Computed values

Crystal  Case  Functional  Remark  Result
reaction IrCp(CO)* → Ir(Cp)* + CO* on Ir(111)  -  rev-vdW-DF2  this method missed its lab check  intrinsic activation energy of the surface step, from the adsorbed reactant 0.06 eV
clean Si(001)-(2×1) with a top layer of Ge  reaction SiH4(g) → SiH3* + H* (dissociative adsorption) at the two atoms of one dimer (bare Ge and bare Ge), 2.36 nm² surface cell  r2SCAN+rVV10  not checked against measurements  reactant adsorption energy (negative if bound) -0.35 eV; product energy referenced to the separated reactants -1.59 eV
aqueous cleavage of the Si-Sb bond of SiH2(OH)-SbH2 (a cluster model of antimony-doped silicon) by F⁻  3 additional explicit water molecules, 1 M etchant, associative mechanism  r2SCAN-D4/SMD//B3LYP-D4  this method missed its lab check  ΔG‡(25 °C, largest rise from reactants or any earlier minimum) 41.8 kJ/mol; log₁₀(k_TST/s⁻¹) per bond (25 °C, [etchant] = 1 M) 5.5
gas-phase dissociative electron attachment e⁻ + GaMe(OMe)2 → GaMe(OMe) + OCH3⁻  -  ωB97M-V//ωB97X-D3(BJ)  not checked against measurements  thermodynamic threshold energy at 0 K 2.34 eV
gaseous WO(NMe2)⁺  singlet, cation of: (dimethylamido)oxotungsten  PBE0-D3(BJ)//ωB97X-D3(BJ)  a ground state's spin is unsure  singlet-to-triplet electronic energy change -0.11 eV
polar o-HfO₂ co-doped with cation-site Nb (3.12%) and anion-site N (1.56%)  zero stress, single Hf₃₁NbO₆₃N SQS, single domain, axis 1 ∥ long axis, axis 3 ∥ P (fluorite reference)  r2SCAN+rVV10  not checked against measurements  e33 -1.38 C/m2; e31 -1.74 C/m2; e32 -1.54 C/m2; e15 -0.27 C/m2; e24 0.68 C/m2
reaction of MoO₂F₂ with HI to form MoO₂FI and HF in the gas phase  -  ωB97X-D3(BJ)  -  Mo–I internuclear separation for the new bond in the first-listed product 2.58 angstrom; Mo–I Mayer bond order in the first product (new bond) 1.11; Hirshfeld charge of Mo in the first product 0.92 e; length of the new hydrogen–fluorine bond in the second reaction product 0.93 angstrom; MBO of the newly formed H–F bond in product 2 0.97
the gas-phase dissociative ionization e⁻ + WO2F2 → WOF2⁺ + O + 2 e⁻  -  PBE0-D3(BJ)//ωB97X-D3(BJ)  not checked against measurements  thermodynamic threshold energy at 0 K 16.17 eV